ferroelectric orthorhombic hafnium oxide, point defect Y_Hf, charge 0, spin 1/2, about C1 symmetry, nucleus: Hf with 7 O at 2.02 to 2.22 Å, 2.2 Å from the atom with the most spin by hybrid DFT (HSE06) (remark: a lower, rearranged state exists; the defect's images may have set the spin's place; the electron may be partly the host's own; the isotropic part lacks core polarization) → Hf-177 isotropic HFCC -22.5 MHz, ¹⁷⁷Hf dipolar HFC A_dip (A∥ = A_iso + 2A_dip) -0.78 MHz